Computed values

According to r2SCAN meta-GGA, ZrC (space group P63/mmc) has a density of 6.56 g/cm³, a cohesive energy of 7.55 eV/atom and a states at Fermi level of 0.14 per eV per atom. Experimentally, ZrC (NaCl type, Fm-3m) has a density of 6.63 g/cm³ (theoretical density) and a cohesive energy of 7.875 eV per atom.
At the r2SCAN+U level, orthorhombic YCuO3 (space group Pnma) shows a shear modulus of 67 GPa and a Young's modulus of 174 GPa.
According to r2SCAN meta-GGA, hexagonal CsRbSi4O9 (space group P6_3) has a bulk modulus of 100 GPa.
According to r2SCAN meta-GGA, Sr2La2Sc2GeSiO12 (space group R3) has an energy of formation of -3.33 eV/atom.